When the reaction C4H9S* → C4H8 + S* + H* at a full inhibitor layer of butanethiol (bound by BuSH + F* → C4H9S* + HF; 4.2 per nm²) on a-HfO2 with 6.7 F/nm² (in-plane cell area 1.19 nm²) is calculated with transition-state theory on rev-vdW-DF2//r²SCAN+rVV10 (remark: r2SCAN+rVV10 missed its lab check on layers' densities and losses; one patch of a glass that a learned potential made; the slab has a lower form), the Arrhenius activation energy of the forward reaction (250 °C) is 2.04 eV, the log10 of the rate constant of the forward reaction in s⁻¹ (250 °C) is -6.5, the log10 of the reverse rate constant in s⁻¹ (250 °C) is 2.6, the Arrhenius activation energy of desorption of the gaseous product (250 °C) is 0.36 eV and the log10 of the rate constant of desorption of the gaseous product in s⁻¹ (250 °C) is 12.7.

We ran transition-state theory on optB88-vdW//r²SCAN+rVV10 on the reaction C6H6N* + H* → aniline at a full inhibitor layer of aniline (bound by aniline + OH* → C6H6N* + H2O; 3.3 per nm²) on hydroxylated hexagonal La2O3(0001), with 10.0 OH per nm² (1.20 nm² cell) (remark: r2SCAN+rVV10 missed its lab check on layers' densities and losses; the slab has a lower form; the surface has many forms, and lower ones may exist) and found that its Arrhenius activation energy of the forward reaction (250 °C) is 0.62 eV, its log10 of the rate constant of the forward reaction in s⁻¹ (250 °C) is 7.3 and its log10 of the reverse rate constant in s⁻¹ (250 °C) is 11.1.

We ran transition-state theory on optB88-vdW//r²SCAN+rVV10 on the reaction 2 PC6H6O3* → PC6H6O2* + PC6H5O3* + HO* at a full inhibitor layer of phenylphosphonic acid (bound by PhPO3H2 → PC6H6O3* + ½ H2; 4.5 per nm²) on bare (100) face of TiN (in-plane cell area 1.78 nm²) (remark: r2SCAN+rVV10 missed its lab check on layers' densities and losses; a higher saddle may lie on the way; other bonds change too; with estimated vibrations) and found that its Arrhenius activation energy of the forward reaction (250 °C) is 1.62 eV, its log10 of the rate constant of the forward reaction in s⁻¹ (250 °C) is -1.3 and its log10 of the forward rate per site in s⁻¹, ignoring the reverse reaction (250 °C) is -1.3.

We ran transition-state theory on rev-vdW-DF2//r²SCAN+rVV10 on the reaction C8H20NSi* → CH2* + C7H18NSi* at a full inhibitor layer of (tert-butyl)(dimethylamino)dimethylsilane (bound by SiMe2(tBu)(NMe2) → SiC8H20N* + ½ H2; 2.0 per nm²) on bare tungsten(110) (in-plane cell area 1.48 nm²) (remark: r2SCAN+rVV10 missed its lab check on layers' densities and losses; with estimated vibrations) and found that its Arrhenius activation energy of the forward reaction (250 °C) is 0.41 eV, its log10 of the rate constant of the forward reaction in s⁻¹ (250 °C) is 9.1 and its log10 of the forward rate per site in s⁻¹, ignoring the reverse reaction (250 °C) is 9.1.